First-principles data

* Cs$_2$LiAlAs$_2$ in Pmmn: HSE06 theoretical least direct gap 0.96 eV
* NdP$_2$ in P2$_1$/c: HSE06 (remark: 4f levels left out) theoretical band gap 0.0 eV
* Ta5Zn in Cmmm, (110) surface: r²SCAN surface energy 2.5 J/m²
* Cs$_2$Mg$_{25}$Te$_{26}$ in P-4m2: r²SCAN+rVV10 net moment 0.0 μB per atom
* GaAl$_2$BO$_6$ in Pnma, (0 2 1) surface: r²SCAN surface energy 1.8 J/m²
* LaPt4Au in F-43m: r²SCAN net moment 0.0 μB per atom
* CsNd$_2$CuSe$_4$ in Cmcm: HSE06 density 5.66 g/cm³, energy above competing phases -18 meV/atom
* Hf$_2$ZrSi$_2$ in P4/mbm, (2 0 1) surface: r²SCAN work function 4.1 eV
* cadmium carbodiimide (CdCN$_2$) in R-3m: r²SCAN+rVV10 shear modulus 21 GPa, Young's modulus 59 GPa
* GdMnHf$_{16}$(CN$_2$)$_9$N$_{18}$ in P3: r²SCAN (remark: the magnetic order is undecided) largest atomic moment 6.88 μB, magnetisation 0.07 T, lead of parallel spins over the best other order -2 meV per magnetic atom
* RbZr$_4$Cl$_5$ in P2/c: r²SCAN+rVV10 theoretical band gap 0.0 eV
* Sc$_{12}$AlSe$_{16}$ in P-4m2: r²SCAN shear modulus 44 GPa, Young's modulus 108 GPa